DFT results

At the rev-vdW-DF2 level, IF3 [#36] shows an electron effective mass of 2.88 m_e. According to DFT (PBEsol), Li2TaNbO6 [R-3] has an electron effective mass of 0.61 m_e. According to DFT (PBEsol), corundum-type Mg4Ta2O9 [P-3c1] has an electron effective mass of 1.11 m_e. According to GFN1-xTB (tight binding), ZrTi3O8 [Immm] (remark: doubtful) has an electron effective mass of 1.51 m_e.